Relaxed structures from a DFT study of Cl substituting for Mo at the coincidence interface of tetragonal MoSi2(110) with O-terminated α-quartz SiO2(0001)

They can include metastable forms and reference structures, such as a clean host or a free molecule. Learned potentials proposed many of the starting structures, and made any amorphous part.

A periodic cell (ClMo46O84Si129), relaxed in r2SCAN with the first 48 atoms held:
260
Lattice="13.5521 0 0 6.7438 11.755 0 -0.2335 0.089 22.9267" pbc="T T T"
Si 16.516 5.208 0.252
Si 14.206 8.975 0.281
Si 16.353 10.419 0.336
Si 7.395 2.476 0.444
Si 11.933 5.32 0.374
Si 7.378 5.059 0.493
Si 9.69 6.48 0.521
Si 7.354 10.395 0.459
Si 11.919 10.469 0.474
Mo 9.691 11.632 0.635
Si 2.939 2.711 0.666
Mo 9.672 3.852 0.741
Mo 14.16 3.919 0.703
Mo 7.372 7.801 0.739
Mo 16.52 7.82 0.676
Mo 18.681 11.581 0.721
Si 5.207 1.284 0.845
Mo 5.17 3.839 0.82
Si 14.221 6.475 0.783
Mo 11.906 7.844 0.814
Mo 14.148 11.671 0.774
Si 9.551 1.259 0.918
Si 5.196 6.381 0.853
Si 9.777 9.135 0.862
Si 18.684 9.075 0.961
Si 13.561 1.619 1.105
Si 11.735 5.017 20.385
Si 16.52 6.663 20.63
Si 7.005 3.799 20.745
Si 12.997 10.16 20.708
Si 10.858 0.272 20.845
Si 2.146 1.629 20.866
O 11.549 3.495 20.899
Si 7.978 8.313 20.953
O 2.802 5.294 21.49
O 13.618 8.91 21.526
O 2.365 0.235 21.636
O 16.378 7.924 21.607
O 7.434 2.557 21.688
O 6.739 5.064 21.739
O 11.591 6.006 21.662
O 17.234 10.795 21.851
O 12.468 11.173 21.883
O 11.331 1.356 22
O 8.478 7.139 22.009
O 7.2 9.367 21.969
O 1.94 2.75 22.056
Si 11.523 3.014 22.494
Si 4.035 0.568 2.933
Mo 1.802 1.889 2.879
Si 8.577 3.209 2.91
Si 13.05 3.312 2.928
Si 6.306 4.488 2.927
Si 10.809 4.508 2.857
Si 15.312 4.535 2.894
Mo 8.559 5.831 2.935
Si 10.823 7.133 2.942
Si 15.356 7.152 2.921
Si 8.516 8.415 2.936
Si 13.063 8.457 2.915
Si 8.552 11.04 2.887
Si 13.074 11.023 2.904
Si 17.55 11.037 2.893
Si 8.537 0.556 3.006
Mo 6.294 1.897 3.004
Mo 10.838 1.878 2.983
Si 4.05 3.235 2.962
Mo 4.038 5.837 3.008
Mo 13.075 5.846 2.96
Si 6.312 7.119 2.978
Si 17.535 8.424 3.019
Mo 6.299 9.732 3.008
Mo 10.789 9.749 3.015
Mo 15.329 9.733 3.004
Si 13.073 0.475 3.067
Si 0.668 1.267 5.208
Si 5.194 1.254 5.179
Si 9.72 1.263 5.207
Si 2.896 2.557 5.18
Si 7.441 2.561 5.219
Si 11.941 2.563 5.222
Mo 5.172 3.865 5.216
Mo 9.697 3.864 5.206
Mo 14.205 3.854 5.187
Si 7.446 5.174 5.194
Si 11.945 5.175 5.216
Si 16.455 5.179 5.223
Si 5.155 6.474 5.217
Si 9.667 6.459 5.183
Si 14.183 6.475 5.186
Mo 7.425 7.767 5.228
Mo 11.937 7.776 5.214
Mo 16.453 7.78 5.249
Si 5.159 9.085 5.224
Si 9.682 9.085 5.199
Si 14.206 9.099 5.195
Si 7.409 10.37 5.235
Si 11.934 10.387 5.222
Si 16.438 10.386 5.221
Mo 9.657 11.722 5.186
Mo 14.183 11.704 5.225
Mo 18.698 11.704 5.236
Si 4.049 0.592 7.411
Mo 1.776 1.917 7.447
Si 4.053 3.225 7.446
Mo 6.321 9.739 7.412
Si 8.558 11.056 7.388
Si 8.579 0.614 7.459
Si 13.043 0.616 7.494
Mo 6.312 1.907 7.451
Mo 10.813 1.933 7.469
Si 8.58 3.22 7.501
Si 13.068 3.219 7.524
Si 6.295 4.521 7.476
Si 15.329 4.519 7.515
Mo 4.035 5.818 7.454
Mo 8.554 5.804 7.482
Mo 13.078 5.813 7.474
Si 10.814 7.117 7.452
Si 6.282 7.152 7.538
Si 15.334 7.154 7.475
Si 8.55 8.41 7.495
Si 13.068 8.436 7.48
Mo 10.801 9.733 7.455
Mo 15.308 9.775 7.48
Si 13.054 11.056 7.494
Si 10.817 4.497 7.551
Si 17.599 8.457 7.551
Si 17.603 11.03 7.556
Si 7.458 10.432 9.511
Si 5.133 1.272 9.625
Si 2.941 2.468 9.633
Mo 5.149 3.852 9.603
Mo 9.601 11.686 9.612
Si 9.766 1.269 9.728
Si 14.162 1.316 9.669
Si 7.368 2.573 9.726
Si 7.431 5.135 9.719
Si 2.972 5.255 9.724
Si 9.691 6.467 9.685
Si 14.23 6.514 9.711
Mo 11.959 7.764 9.663
Mo 16.436 7.829 9.694
Si 14.187 9.156 9.745
Si 11.855 10.383 9.748
Mo 14.122 11.752 9.69
Mo 18.716 11.783 9.704
Mo 9.712 3.874 9.799
Mo 14.332 3.854 9.776
Si 12.071 5.076 9.773
Si 5.104 6.485 9.751
Mo 7.463 7.746 9.758
Si 9.729 9.062 9.757
Si 16.391 10.45 9.758
Mo 11.929 2.425 10.776
Cl 6.286 9.814 11.273
Si 6.748 0.576 11.921
O 9.996 3.67 11.934
Si 15.61 3.957 11.864
Si 7.643 6.688 11.94
Si 16.594 8.726 11.949
Si 8.983 11.444 11.896
Si 12.317 7.604 11.99
O 3.532 3.28 12.309
O 5.39 1.314 12.497
O 12.522 2.06 12.606
O 0.964 0.229 12.748
O 8.721 5.84 12.799
O 13.602 6.999 12.792
O 15.586 9.688 12.803
O 9.643 10.289 12.812
O 6.286 6.726 12.87
O 17.915 8.671 12.918
O 15.294 4.922 13.132
Si 9.426 4.418 13.241
O 11.344 8.17 13.16
O 7.632 0.29 13.258
Si 4.495 2.409 13.315
Si 13.407 1.106 13.565
Si 5.462 7.819 13.749
Si 10.441 9.334 13.826
Si 14.373 6.046 13.854
Si 15.2 10.8 13.91
O 8.25 3.585 14.048
O 5.558 3.363 14.069
O 3.471 1.621 14.294
O 10.638 4.803 14.259
O 12.401 0.142 14.407
O 6.597 8.801 14.374
O 14.349 1.939 14.606
O 11.467 10.297 14.615
O 16.525 11.382 14.6
O 13.252 5.309 14.736
O 15.416 6.96 14.694
O 9.31 8.582 14.684
O 4.592 7.056 14.867
O 14.169 10.104 14.936
Si 6.91 3.518 14.975
Si 2.24 1.848 15.344
Si 11.771 5.106 15.369
Si 7.86 8.69 15.393
Si 17.877 11.753 15.405
Si 12.719 10.229 15.642
Si 16.727 7.052 15.653
O 6.731 4.889 15.812
O 6.973 2.255 15.995
O 2.471 3.272 16.041
O 10.879 1.399 16.172
O 11.397 6.473 16.164
O 7.685 7.344 16.232
O 7.876 10.003 16.309
O 2.299 0.627 16.401
O 11.893 3.852 16.377
O 16.586 8.415 16.509
O 12.529 8.903 16.517
O 18.157 10.563 16.473
O 12.665 11.594 16.486
O 3.264 5.752 16.58
Si 7.277 5.948 16.902
Si 6.559 1.173 17.129
Si 11.313 2.58 17.184
Si 2.67 4.388 17.18
Si 11.966 7.565 17.215
Si 8.499 11.129 17.272
Si 17.373 9.502 17.423
O 8.626 5.328 17.537
O 14.782 4.734 17.816
O 7.927 0.746 17.896
O 10.004 3.083 17.999
O 6.115 6.28 17.978
O 13.243 6.944 17.974
O 5.412 1.764 18.107
O 12.469 2.009 18.167
O 3.739 3.843 18.243
O 10.74 8.037 18.171
O 9.716 10.51 18.15
O 7.276 11.618 18.194
O 4.926 8.709 18.315
O 16.267 10.328 18.285
Si 9.36 4.424 18.647
Si 14.175 5.895 18.769
Si 5.564 7.387 19.033
Si 15.346 11.487 18.961
Si 13.253 0.922 19.072
Si 4.55 2.735 19.078
Si 10.355 9.331 19.071
O 10.575 5.296 19.287
O 15.392 6.69 19.457
O 8.228 4.043 19.727
O 13.225 5.138 19.815
O 11.719 9.815 19.779
O 14.143 10.83 19.799
O 9.576 0.611 19.933
O 3.454 1.918 19.948
O 4.435 6.686 19.927
O 6.864 7.818 19.911
O 18.904 11.809 19.916
O 0.768 1.683 20.015
O 5.608 3.503 20.009
O 9.248 8.911 20.181

A periodic cell (ClMo46O84Si129), relaxed in r2SCAN with the first 48 atoms held:
260
Lattice="13.5521 0 0 6.7438 11.755 0 -0.2335 0.089 22.9267" pbc="T T T"
Si 16.516 5.208 0.252
Si 14.206 8.975 0.281
Si 16.353 10.419 0.336
Si 7.395 2.476 0.444
Si 11.933 5.32 0.374
Si 7.378 5.059 0.493
Si 9.69 6.48 0.521
Si 7.354 10.395 0.459
Si 11.919 10.469 0.474
Mo 9.691 11.632 0.635
Si 2.939 2.711 0.666
Mo 9.672 3.852 0.741
Mo 14.16 3.919 0.703
Mo 7.372 7.801 0.739
Mo 16.52 7.82 0.676
Mo 18.681 11.581 0.721
Si 5.207 1.284 0.845
Mo 5.17 3.839 0.82
Si 14.221 6.475 0.783
Mo 11.906 7.844 0.814
Mo 14.148 11.671 0.774
Si 9.551 1.259 0.918
Si 5.196 6.381 0.853
Si 9.777 9.135 0.862
Si 18.684 9.075 0.961
Si 13.561 1.619 1.105
Si 11.735 5.017 20.385
Si 16.52 6.663 20.63
Si 7.005 3.799 20.745
Si 12.997 10.16 20.708
Si 10.858 0.272 20.845
Si 2.146 1.629 20.866
O 11.549 3.495 20.899
Si 7.978 8.313 20.953
O 2.802 5.294 21.49
O 13.618 8.91 21.526
O 2.365 0.235 21.636
O 16.378 7.924 21.607
O 7.434 2.557 21.688
O 6.739 5.064 21.739
O 11.591 6.006 21.662
O 17.234 10.795 21.851
O 12.468 11.173 21.883
O 11.331 1.356 22
O 8.478 7.139 22.009
O 7.2 9.367 21.969
O 1.94 2.75 22.056
Si 11.523 3.014 22.494
Si 4.026 0.564 2.94
Mo 1.797 1.884 2.894
Si 8.577 3.204 2.91
Si 13.05 3.304 2.928
Si 6.3 4.48 2.931
Si 10.806 4.499 2.856
Si 15.309 4.528 2.904
Si 10.82 7.128 2.936
Si 15.354 7.143 2.919
Si 8.513 8.409 2.927
Si 13.06 8.452 2.908
Si 8.548 11.038 2.885
Si 13.068 11.02 2.894
Si 17.547 11.034 2.882
Si 8.533 0.551 3.004
Mo 6.287 1.893 3.011
Mo 10.837 1.866 2.995
Si 4.047 3.232 2.969
Mo 4.035 5.829 3.015
Mo 8.551 5.829 2.951
Mo 13.072 5.838 2.963
Si 6.31 7.114 2.975
Si 17.532 8.418 3.017
Mo 6.296 9.728 3.012
Mo 10.784 9.745 3.017
Mo 15.327 9.726 3.01
Si 13.065 0.475 3.072
Si 5.183 1.249 5.184
Si 0.662 1.257 5.225
Si 9.721 1.251 5.202
Si 2.893 2.548 5.192
Si 7.429 2.549 5.218
Si 11.943 2.551 5.225
Mo 9.697 3.846 5.222
Mo 14.205 3.843 5.205
Mo 5.166 3.859 5.24
Si 7.442 5.15 5.201
Si 11.946 5.162 5.211
Si 9.664 6.44 5.174
Si 5.143 6.455 5.207
Si 14.175 6.461 5.18
Mo 7.411 7.772 5.245
Mo 11.928 7.765 5.213
Si 5.155 9.083 5.217
Si 9.681 9.078 5.192
Si 14.191 9.089 5.178
Si 7.413 10.368 5.212
Si 11.923 10.381 5.211
Si 16.434 10.376 5.221
Mo 9.643 11.709 5.211
Mo 14.171 11.699 5.221
Si 2.909 5.171 5.258
Mo 16.448 7.766 5.254
Mo 18.701 11.674 5.266
Si 4.027 0.579 7.417
Si 8.55 0.595 7.412
Si 10.818 7.097 7.44
Mo 15.269 9.758 7.444
Si 13.034 0.587 7.493
Mo 1.759 1.892 7.47
Mo 6.296 1.893 7.464
Mo 10.809 1.908 7.49
Si 4.051 3.221 7.494
Si 8.563 3.209 7.496
Si 6.269 4.5 7.544
Si 10.831 4.479 7.536
Si 15.335 4.51 7.527
Mo 4.032 5.821 7.513
Mo 8.563 5.778 7.478
Mo 13.07 5.804 7.481
Si 6.332 7.055 7.464
Si 15.302 7.137 7.466
Si 8.568 8.395 7.469
Si 13.05 8.42 7.457
Si 17.548 8.452 7.488
Mo 6.287 9.71 7.472
Mo 10.792 9.723 7.458
Si 8.527 11.017 7.467
Si 13.029 11.045 7.474
Si 13.057 3.198 7.563
Si 17.56 11.091 7.625
Si 5.097 1.256 9.618
Si 9.58 1.366 9.606
Si 5.107 7.32 9.626
Si 0.638 1.318 9.677
Si 2.87 2.486 9.659
Mo 5.139 3.762 9.709
Si 7.509 5.077 9.735
Si 9.72 6.405 9.682
Si 14.222 6.471 9.709
Mo 7.501 7.669 9.689
Mo 11.957 7.757 9.669
Mo 16.361 7.911 9.674
Si 9.762 9.001 9.738
Si 14.11 9.137 9.715
Mo 18.667 9.932 9.72
Si 11.827 10.395 9.745
Si 16.189 10.413 9.724
Mo 9.572 11.682 9.651
Mo 14.113 11.768 9.669
Si 7.342 2.58 9.754
Mo 9.743 3.838 9.789
Mo 14.261 3.859 9.757
Si 12.027 5.093 9.778
Si 7.579 10.179 9.794
Si 3.027 5.4 9.858
Mo 12.246 2.503 10.734
Cl 18.35 11.796 11.305
Si 2.354 4.163 11.726
Si 6.786 0.571 11.915
O 9.892 3.749 11.908
Si 7.573 6.758 11.921
Si 16.681 8.736 11.916
Si 8.96 11.413 11.944
Si 12.34 7.574 11.994
O 3.73 3.322 12.243
O 5.458 1.296 12.542
O 12.761 2.249 12.615
O 18.134 8.83 12.696
O 0.937 0.151 12.807
O 8.687 5.942 12.778
O 13.635 6.958 12.76
O 15.701 9.668 12.826
O 9.65 10.237 12.81
O 6.246 6.721 12.888
O 15.382 4.921 13.084
O 7.723 0.279 13.206
Si 9.404 4.522 13.22
O 11.401 8.168 13.176
Si 4.579 2.43 13.316
Si 13.467 1.17 13.591
Si 5.514 7.931 13.682
Si 14.42 6.003 13.817
Si 10.487 9.327 13.837
Si 15.261 10.798 13.9
O 5.616 3.386 14.091
O 8.285 3.681 14.09
O 10.659 4.907 14.194
O 3.518 1.668 14.274
O 6.698 8.851 14.305
O 12.393 0.282 14.433
O 11.507 10.329 14.585
O 16.552 11.4 14.621
O 14.43 1.93 14.657
O 13.289 5.258 14.685
O 15.402 6.95 14.699
O 9.387 8.578 14.74
O 4.531 7.288 14.778
O 14.198 10.111 14.899
Si 6.947 3.59 15.005
Si 11.799 5.129 15.319
Si 2.325 1.891 15.365
Si 7.912 8.747 15.386
Si 17.892 11.792 15.431
Si 16.72 7.12 15.632
Si 12.756 10.269 15.617
O 6.733 4.973 15.814
O 7.025 2.338 16.039
O 2.557 3.33 16.032
O 11.478 6.502 16.131
O 10.841 1.396 16.245
O 7.928 10.1 16.246
O 11.859 3.86 16.318
O 7.662 7.44 16.27
O 2.409 0.692 16.45
O 12.717 11.654 16.43
O 3.364 5.802 16.529
O 16.542 8.45 16.534
O 12.549 8.961 16.515
O 18.184 10.564 16.457
Si 7.278 6.021 16.913
Si 6.566 1.23 17.128
Si 11.3 2.62 17.188
Si 2.72 4.465 17.157
Si 11.988 7.61 17.196
Si 8.529 11.191 17.265
Si 17.366 9.536 17.421
O 8.626 5.4 17.551
O 14.809 4.833 17.738
O 7.902 0.799 17.942
O 9.996 3.14 17.996
O 6.103 6.318 17.98
O 13.246 7.011 18.002
O 5.372 1.804 18.064
O 10.735 8.068 18.126
O 7.27 11.684 18.141
O 12.468 2.076 18.179
O 9.697 10.531 18.178
O 3.73 3.913 18.276
O 4.901 8.736 18.328
O 16.271 10.392 18.265
Si 9.348 4.471 18.651
Si 14.171 5.927 18.752
Si 5.55 7.415 19.039
Si 15.336 11.52 18.973
Si 13.244 0.959 19.057
Si 4.533 2.765 19.069
Si 10.352 9.337 19.065
O 10.561 5.327 19.309
O 15.386 6.698 19.468
O 8.214 4.064 19.717
O 13.213 5.128 19.766
O 11.719 9.811 19.778
O 14.145 10.827 19.799
O 3.441 1.933 19.931
O 4.432 6.694 19.929
O 6.854 7.838 19.914
O 18.892 11.831 19.889
O 9.564 0.629 19.959
O 0.763 1.683 20.024
O 5.609 3.493 20.012
O 9.254 8.893 20.176

A periodic cell (ClMo46O84Si129), relaxed in r2SCAN with the first 48 atoms held:
260
Lattice="13.5521 0 0 6.7438 11.755 0 -0.2335 0.089 22.9267" pbc="T T T"
Si 16.516 5.208 0.252
Si 14.206 8.975 0.281
Si 16.353 10.419 0.336
Si 7.395 2.476 0.444
Si 11.933 5.32 0.374
Si 7.378 5.059 0.493
Si 9.69 6.48 0.521
Si 7.354 10.395 0.459
Si 11.919 10.469 0.474
Mo 9.691 11.632 0.635
Si 2.939 2.711 0.666
Mo 9.672 3.852 0.741
Mo 14.16 3.919 0.703
Mo 7.372 7.801 0.739
Mo 16.52 7.82 0.676
Mo 18.681 11.581 0.721
Si 5.207 1.284 0.845
Mo 5.17 3.839 0.82
Si 14.221 6.475 0.783
Mo 11.906 7.844 0.814
Mo 14.148 11.671 0.774
Si 9.551 1.259 0.918
Si 5.196 6.381 0.853
Si 9.777 9.135 0.862
Si 18.684 9.075 0.961
Si 13.561 1.619 1.105
Si 11.735 5.017 20.385
Si 16.52 6.663 20.63
Si 7.005 3.799 20.745
Si 12.997 10.16 20.708
Si 10.858 0.272 20.845
Si 2.146 1.629 20.866
O 11.549 3.495 20.899
Si 7.978 8.313 20.953
O 2.802 5.294 21.49
O 13.618 8.91 21.526
O 2.365 0.235 21.636
O 16.378 7.924 21.607
O 7.434 2.557 21.688
O 6.739 5.064 21.739
O 11.591 6.006 21.662
O 17.234 10.795 21.851
O 12.468 11.173 21.883
O 11.331 1.356 22
O 8.478 7.139 22.009
O 7.2 9.367 21.969
O 1.94 2.75 22.056
Si 11.523 3.014 22.494
Si 4.026 0.566 2.94
Mo 1.795 1.887 2.882
Si 8.575 3.206 2.913
Si 13.044 3.306 2.932
Si 6.3 4.484 2.926
Si 10.805 4.503 2.859
Si 15.305 4.529 2.904
Mo 8.553 5.829 2.932
Si 10.818 7.131 2.938
Si 15.352 7.148 2.922
Si 8.512 8.414 2.933
Si 13.06 8.454 2.912
Si 8.547 11.04 2.891
Si 13.068 11.022 2.898
Si 17.549 11.037 2.891
Si 8.534 0.555 3.007
Mo 6.288 1.894 3.006
Mo 10.832 1.874 2.988
Si 4.044 3.232 2.963
Mo 4.034 5.833 3.007
Mo 13.069 5.841 2.958
Si 6.307 7.12 2.974
Si 17.534 8.423 3.021
Mo 6.293 9.731 3.014
Mo 10.785 9.748 3.014
Mo 15.325 9.732 3.001
Si 13.07 0.479 3.074
Si 5.18 1.25 5.18
Si 0.662 1.259 5.233
Si 9.715 1.263 5.213
Si 2.886 2.55 5.191
Si 7.431 2.557 5.219
Si 11.938 2.562 5.24
Mo 14.194 3.847 5.193
Mo 5.161 3.861 5.217
Mo 9.687 3.861 5.208
Si 7.439 5.169 5.185
Si 11.936 5.164 5.226
Si 16.444 5.171 5.226
Si 5.142 6.466 5.208
Si 9.661 6.452 5.173
Si 14.172 6.467 5.186
Mo 7.416 7.771 5.227
Mo 11.93 7.774 5.205
Mo 16.445 7.774 5.242
Si 5.161 9.088 5.24
Si 9.674 9.087 5.195
Si 14.197 9.092 5.185
Si 7.404 10.372 5.242
Si 11.926 10.386 5.218
Si 16.429 10.378 5.208
Mo 9.644 11.712 5.195
Mo 14.174 11.698 5.225
Mo 18.697 11.694 5.247
Si 4.03 0.585 7.416
Si 8.543 0.602 7.429
Si 10.809 7.119 7.423
Mo 10.79 9.736 7.44
Si 13.045 0.619 7.514
Mo 1.787 1.887 7.45
Mo 6.292 1.907 7.456
Mo 10.774 1.914 7.469
Si 4.033 3.218 7.462
Si 8.566 3.229 7.504
Si 6.276 4.513 7.46
Si 15.306 4.495 7.525
Mo 4.017 5.826 7.457
Mo 8.546 5.804 7.465
Mo 13.059 5.827 7.474
Si 6.279 7.121 7.496
Si 15.314 7.127 7.452
Si 8.548 8.42 7.47
Si 13.056 8.436 7.466
Si 17.599 8.444 7.539
Mo 6.279 9.698 7.493
Mo 15.304 9.744 7.477
Si 8.511 11.033 7.481
Si 17.583 11.028 7.509
Si 13.041 11.054 7.493
Si 13.052 3.191 7.615
Si 10.808 4.48 7.587
Si 5.095 1.282 9.635
Mo 5.148 3.87 9.602
Si 9.725 6.509 9.629
Mo 11.949 7.787 9.644
Mo 9.608 11.671 9.635
Si 9.679 1.225 9.676
Si 0.646 1.277 9.707
Si 2.9 2.497 9.714
Si 7.332 2.566 9.709
Mo 14.299 3.846 9.747
Si 7.417 5.147 9.684
Si 2.924 5.17 9.745
Si 14.19 6.45 9.724
Si 5.103 6.458 9.745
Mo 7.462 7.729 9.706
Mo 16.44 7.818 9.708
Si 9.727 9.066 9.724
Si 14.171 9.134 9.749
Si 11.845 10.383 9.745
Si 16.349 10.433 9.724
Mo 18.674 11.61 9.679
Mo 14.106 11.754 9.694
Si 12.076 5.138 9.811
Si 7.395 10.35 9.765
Mo 9.613 3.953 9.921
Mo 18.678 9.162 10.133
Cl 10.945 1.221 11.566
Si 6.705 0.539 11.941
O 9.659 3.938 11.881
Si 7.581 6.855 11.937
Si 16.651 8.744 11.934
Si 9.075 11.262 11.92
Si 12.341 7.542 11.962
Si 15.1 3.415 12.21
O 5.377 1.307 12.535
O 3.159 2.868 12.533
O 18.229 8.887 12.557
O 13.68 6.948 12.67
O 9.845 10.051 12.666
O 13.995 2.377 12.936
O 8.679 6.109 12.88
O 6.243 6.756 12.894
O 15.727 9.641 12.918
O 7.855 11.613 12.951
O 15.156 4.772 13.155
O 11.407 7.959 13.229
O 7.598 0.206 13.256
Si 9.243 4.625 13.281
Si 4.402 2.294 13.417
Si 5.516 7.981 13.655
Si 13.856 1.004 13.789
Si 14.331 5.98 13.805
Si 10.562 9.205 13.821
Si 15.259 10.809 13.943
O 8.072 3.748 14.016
O 5.406 3.411 14.059
O 12.402 0.412 14.256
O 10.505 4.831 14.281
O 6.683 8.881 14.339
O 11.62 10.213 14.514
O 16.57 11.514 14.529
O 3.713 1.405 14.593
O 13.117 5.363 14.656
O 15.339 6.906 14.686
O 4.432 7.369 14.665
O 9.394 8.601 14.744
Si 6.755 3.616 14.967
O 14.287 10.113 15.032
O 1.068 1.312 15.172
Si 11.197 0.09 15.32
Si 11.682 5.148 15.351
Si 7.926 8.777 15.398
Si 16.673 7.112 15.583
Si 12.786 10.235 15.643
Si 2.546 1.678 15.688
O 6.627 4.996 15.81
O 6.897 2.343 15.978
O 2.605 3.237 16.079
O 10.92 1.412 16.199
O 11.35 6.512 16.165
O 7.988 10.157 16.23
O 7.67 7.451 16.265
O 18.181 10.562 16.312
O 11.861 3.892 16.354
O 3.368 5.77 16.441
O 12.675 11.633 16.43
O 16.534 8.431 16.512
O 12.508 8.949 16.559
O 2.723 0.645 16.911
Si 7.25 6.026 16.896
Si 6.525 1.224 17.101
Si 2.762 4.444 17.139
Si 11.314 2.622 17.189
Si 11.984 7.569 17.213
Si 17.371 9.563 17.335
Si 8.564 11.134 17.386
O 8.588 5.36 17.519
O 14.855 4.79 17.741
O 7.881 0.808 17.902
O 13.293 6.94 17.903
O 9.982 3.116 17.973
O 6.094 6.353 17.973
O 5.37 1.8 18.077
O 12.464 2.072 18.193
O 10.792 7.957 18.239
O 16.283 10.438 18.177
O 7.247 11.647 18.159
O 3.789 3.95 18.269
O 4.911 8.783 18.265
O 9.61 10.327 18.288
Si 9.335 4.452 18.631
Si 14.193 5.892 18.73
Si 15.331 11.527 18.935
Si 5.545 7.47 19.013
Si 13.242 0.949 19.064
Si 4.537 2.771 19.073
Si 10.384 9.225 19.148
O 10.551 5.295 19.302
O 15.387 6.681 19.464
O 8.204 4.055 19.704
O 13.206 5.133 19.746
O 11.74 9.801 19.779
O 14.152 10.817 19.779
O 9.568 0.614 19.938
O 3.43 1.954 19.928
O 4.431 6.755 19.917
O 6.868 7.9 19.872
O 18.894 11.824 19.9
O 0.765 1.677 20.022
O 5.604 3.488 20.031
O 9.341 8.807 20.301
